Calculations on LaFeF6 in Fm-3m (+0.8% biaxial strain in the (110) plane) with PBEsol yield a volume of 19 Å³ per atom.
Calculations on monoclinic NbMoSi₄ in C2/m, no. 12 (at 1.5 GPa) with PBEsol yield a volume of 14 Å³ per atom.